Computed values

We ran DFT-r2SCAN on the recoil ejection of Mo from the surface of monolayer of MoS2, then modified (S replaced by O: 2.9 per nm²) (kick along the outward normal to the Mo atom, which has 4 Mo-S and 2 Mo-O bonds to the surface and lies 1.66 Å below the highest atom, 1.40 nm² cell at 0 K) (remark: on a coarse k-mesh that may miss the band edges) and found that its computed initial band gap of the slab (before the kick) is 1.80 eV.
When the recoil ejection of F from the surface of monoclinic HfO2(-111) after fluorination to a coverage of 18.3 F/nm² (kick along the outward normal to the F atom, which has 1 F-Hf bond to the surface and is outermost, 1.31 nm² cell at 0 K) is calculated with DFT-r2SCAN (remark: on a coarse k-mesh that may miss the band edges), the computed initial band gap of the slab (before the kick) is 5.45 eV.
We ran DFT-r2SCAN on the recoil ejection of SiHCl2 from the surface of Si0.5Ge0.5(100)-(2×1), with one H on each dimer atom, then modified (added HCl: 4.9 per nm²) (kick along the outward normal to the group SiHCl2 as a whole, which has 1 Si-Ge bond to the surface and whose Si lies 2.42 Å below the highest atom, 1.22 nm² cell at 0 K) (remark: on a coarse k-mesh that may miss the band edges) and found that its computed initial band gap of the slab (before the kick) is 1.89 eV.
We ran DFT-r2SCAN on the zinc monosulfide(0001) surface (P63mc) (wurtzite structure, 18.8 Å slab, with a stepped cut in a cell of 7.62 × 7.62 Å at 60°) (remark: may depend on the slab's thickness; on a k-mesh that may miss the band edges) and found that its computed slab band gap including surface states is 1.62 eV.